Computed values

the reaction HCHO* → CH2* + O* on Rh(111) precovered with 1.9 (MeCp) per nm², 1.57 nm² cell by RPBE//rev-vdW-DF2 (remark: not checked against measurements) => reaction energy with each species adsorbed separately -0.23 eV